First-principles data

ZrTaC$_2$ [P4/nmm], (001)-oriented surface, film thickness 9.1 Å; r2SCAN; surface energy: 1.65 J/m²
YAlC [Cmcm], (110) surface, 9.7 Å film; HSE06 (remark: doubtful: it includes the strain energy of another functional's geometry); surface energy: 2.23 J/m²